Calculated properties

crystal & space group & system & functional & remark & E_f [eV] \\
\hline
molybdenum tetraboride & No. 71 & neutral boron interstitial, 25-atom simulation cell, Mo-rich chemical potentials & DFT-r2SCAN & doubtful: it includes the strain energy of another functional's geometry & 3.02 \\